Computed values

Calculations on Fe$_{\mathrm{Hf}}$ in baddeleyite-type HfO$_{2}$ (charge-state-specific ground-state geometry) with DD-r²SCAN (remark: the spin is unsure; the supercell may bias an open shell's anisotropy; not checked against measurements) yield a slope of the defect formation energy versus biaxial strain in the (001) plane (tensile positive) for charge state 0 of 116 meV/% and a strain coefficient of the formation energy for uniaxial stress along [100], tension positive, charge state q = 0 of 15 meV/%.
With r2SCAN, we obtain for Co on Hf's site in HfZrO4 (Pc) (an ordered alloy, in its lowest form at each charge) (remark: the supercell may bias an open shell's anisotropy; not checked against measurements) a slope of defect formation energy vs. (001) biaxial tensile strain, charge state -1, Fermi level at VBM of 30 meV/% and a dE^f/dε under [100] uniaxial tension, charge state -1, E$_{F}$ = E$_{V}$ of 3 meV/%.
Calculations on Ni$_{\mathrm{In}}$ in c-In$_{2}$O$_{3}$ (charge-state-specific ground-state geometry) with DD-r²SCAN (remark: the supercell may bias an open shell's anisotropy; not checked against measurements) yield a slope of defect formation energy vs. (001) biaxial tensile strain, charge state -1, Fermi level at VBM of 53 meV/%, a strain derivative of the defect formation energy for uniaxial stress along [110] (tensile strain positive), charge state -1, E$_{F}$ at the VBM, minimum over defect orientations of 14 meV/% and a formation energy change per unit tensile strain under [110] uniaxial stress, highest value over orientations, q = -1, E$_{F}$ at the valence band maximum of 23 meV/%.
With DD-r²SCAN, we obtain for Cr$_{\mathrm{Si}}$ in β-Si$_{3}$N$_{4}$ (P6$_{3}$/m) (charge-state-specific ground-state geometry) (remark: the supercell may bias an open shell's anisotropy; not checked against measurements) a slope of the defect formation energy versus biaxial strain in the (001) plane (tensile positive) for charge state 0 of -95 meV/%, a rate of change of the formation energy with uniaxial-stress tensile strain along [100], q = 0, lowest value over orientations of -51 meV/% and a highest slope of formation energy vs. tensile strain among defect orientations, uniaxial stress along [100], charge 0 of -12 meV/%.
With HSE06, we obtain for Al$_{\mathrm{Sc}}$ in bixbyite Sc$_{2}$O$_{3}$ (charge-state-specific ground-state geometry) (remark: the supercell may bias an open shell's anisotropy; not checked against measurements) a lowest (most negative or least positive) strain derivative of the formation energy among defect orientations, (001) biaxial tension, charge state +1, Fermi level at the valence band maximum of 48 meV/%, a max. slope of formation energy vs. (001) biaxial tensile strain across orientational variants of the defect, q = +1, E$_{F}$ = VBM of 105 meV/%, a strain derivative of the defect formation energy for uniaxial stress along [110] (tensile strain positive), charge state +1, E$_{F}$ at the VBM, minimum over defect orientations of 8 meV/% and a formation energy change per unit tensile strain under [110] uniaxial stress, highest value over orientations, q = +1, E$_{F}$ at the valence band maximum of 47 meV/%.
Calculations on the (B$_{\mathrm{Si}}$ + H$_{\mathrm{i}}$) complex in α-quartz SiO$_{2}$ (P3$_{2}$21) (charge-state-specific ground-state geometry) with HSEsol (remark: the supercell may bias an open shell's anisotropy; not checked against measurements) yield a slope of defect formation energy vs. (001) biaxial tensile strain, charge state +1, Fermi level at VBM of 45 meV/%, a strain derivative of the defect formation energy for uniaxial stress along [100] (tensile strain positive), charge state +1, E$_{F}$ at the VBM, minimum over defect orientations of 10 meV/% and a formation energy change per unit tensile strain under [100] uniaxial stress, highest value over orientations, q = +1, E$_{F}$ at the valence band maximum of 25 meV/%.
Calculations on the (N$_{\mathrm{O}}$ + V$_{\mathrm{Al}}$) complex in α-Al$_{2}$O$_{3}$ (R-3c) (charge-state-specific ground-state geometry) with DD-r²SCAN (remark: the supercell may bias an open shell's anisotropy; not checked against measurements) yield a slope of defect formation energy vs. (001) biaxial tensile strain, charge state -3, Fermi level at VBM of -431 meV/%, a strain derivative of the defect formation energy for uniaxial stress along [100] (tensile strain positive), charge state -3, E$_{F}$ at the VBM, minimum over defect orientations of -159 meV/% and a formation energy change per unit tensile strain under [100] uniaxial stress, highest value over orientations, q = -3, E$_{F}$ at the valence band maximum of -142 meV/%.
With HSE06, we obtain for Pb$_{\mathrm{Mg}}$ in rock salt MgO (charge-state-specific ground-state geometry) (remark: the supercell may bias an open shell's anisotropy; not checked against measurements) a slope of defect formation energy vs. (001) biaxial tensile strain, charge state +1, Fermi level at VBM of -221 meV/% and a dE^f/dε under [110] uniaxial tension, charge state +1, E$_{F}$ = E$_{V}$ of -105 meV/%.
Calculations on Re$_{\mathrm{Ga}}$ in ZnGaInO$_{4}$ (P2/m) (chemically ordered cations, lowest-energy relaxed structure in each charge state) with DD-r²SCAN (remark: the supercell may bias an open shell's anisotropy; not checked against measurements) yield a slope of defect formation energy vs. (001) biaxial tensile strain, charge state +3, Fermi level at VBM of 72 meV/% and a dE^f/dε under [100] uniaxial tension, charge state +3, E$_{F}$ = E$_{V}$ of -3 meV/%.
Calculations on Y$_{\mathrm{Ge}}$ in rutile GeO$_{2}$ (P4$_{2}$/mnm) (charge-state-specific ground-state geometry) with HSEsol (remark: the supercell may bias an open shell's anisotropy; not checked against measurements) yield a slope of defect formation energy vs. (001) biaxial tensile strain, charge state +1, Fermi level at VBM of -276 meV/% and a dE^f/dε under [100] uniaxial tension, charge state +1, E$_{F}$ = E$_{V}$ of -72 meV/%.
Calculations on Si on Y's site in cubic Y2O3 (Ia-3) (in its lowest form at each charge) with DD-r²SCAN (remark: the supercell may bias an open shell's anisotropy; not checked against measurements) yield a lowest (most negative or least positive) strain derivative of the formation energy among defect orientations, (001) biaxial tension, charge state +2, Fermi level at the valence band maximum of 60 meV/%, a max. slope of formation energy vs. (001) biaxial tensile strain across orientational variants of the defect, q = +2, E$_{F}$ = VBM of 126 meV/%, a strain derivative of the defect formation energy for uniaxial stress along [110] (tensile strain positive), charge state +2, E$_{F}$ at the VBM, minimum over defect orientations of 19 meV/% and a formation energy change per unit tensile strain under [110] uniaxial stress, highest value over orientations, q = +2, E$_{F}$ at the valence band maximum of 75 meV/%.
With DD-r²SCAN, we obtain for the (Cl$_{\mathrm{O}}$ + H$_{\mathrm{i}}$) complex in monoclinic ZrO$_{2}$ (charge-state-specific ground-state geometry) (remark: the supercell may bias an open shell's anisotropy; not checked against measurements) a slope of defect formation energy vs. (001) biaxial tensile strain, charge state -1, Fermi level at VBM of -240 meV/% and a dE^f/dε under [100] uniaxial tension, charge state -1, E$_{F}$ = E$_{V}$ of -87 meV/%.
With DD-r²SCAN, we obtain for a vanadium-for-lanthanum substitution in hexagonal La$_{2}$O$_{3}$ (charge-state-specific ground-state geometry) (remark: the supercell may bias an open shell's anisotropy; not checked against measurements) a slope of defect formation energy vs. (001) biaxial tensile strain, charge state +1, Fermi level at VBM of 206 meV/%, a strain derivative of the defect formation energy for uniaxial stress along [100] (tensile strain positive), charge state +1, E$_{F}$ at the VBM, minimum over defect orientations of 32 meV/% and a formation energy change per unit tensile strain under [100] uniaxial stress, highest value over orientations, q = +1, E$_{F}$ at the valence band maximum of 44 meV/%.
Calculations on F on O's site next to Li on Ga's site in β-Ga2O3 (C2/m) (in its lowest form at each charge) with r2SCAN (remark: the supercell may bias an open shell's anisotropy; not checked against measurements) yield a slope of the defect formation energy versus biaxial strain in the (001) plane (tensile positive) for charge state 0 of -52 meV/% and a strain coefficient of the formation energy for uniaxial stress along [100], tension positive, charge state q = 0 of -32 meV/%.
With r2SCAN, we obtain for N$_{\mathrm{O}}$ in rhombohedral AlLaO$_{3}$ (charge-state-specific ground-state geometry) (remark: rough, as the host's stress is far from linear; the supercell may bias an open shell's anisotropy; not checked against measurements) a slope of the defect formation energy versus biaxial strain in the (001) plane (tensile positive) for charge state 0 of -50 meV/%, a rate of change of the formation energy with uniaxial-stress tensile strain along [100], q = 0, lowest value over orientations of -53 meV/% and a highest slope of formation energy vs. tensile strain among defect orientations, uniaxial stress along [100], charge 0 of 18 meV/%.
With HSE06, we obtain for Si$_{\mathrm{Hf}}$ in hafnon (HfSiO$_{4}$) (charge-state-specific ground-state geometry) (remark: the supercell may bias an open shell's anisotropy; not checked against measurements) a slope of defect formation energy vs. (001) biaxial tensile strain, charge state -1, Fermi level at VBM of -23 meV/%, a strain derivative of the defect formation energy for uniaxial stress along [100] (tensile strain positive), charge state -1, E$_{F}$ at the VBM, minimum over defect orientations of -36 meV/% and a formation energy change per unit tensile strain under [100] uniaxial stress, highest value over orientations, q = -1, E$_{F}$ at the valence band maximum of 14 meV/%.